| Crystal | Case | Theory | Remark | log10 of the forward rate constant (s⁻¹) at 25 °C, starting from the adsorbed reactant | log10 of the forward rate constant (s⁻¹) at 250 °C, starting from the adsorbed reactant | log10 of the forward rate constant (s⁻¹) at 600 °C, starting from the adsorbed reactant |
|---|---|---|---|---|---|---|
| α-cristobalite SiO2(101) with 4.9 Si-H per nm² | etch step (*O)3SiH + HF(g) + H2O(g) → (*O)2SiHF + *OH + H2O(g) (HF breaking the Si-O back bond, with H2O as the proton's relay), 1.63 nm² cell | transition-state theory on HSE06-D3(BJ)//r2SCAN+rVV10 with a ωB97M-V cluster correction | r2SCAN+rVV10 missed its lab check on barriers | -4.5 | 1.9 | 5.2 |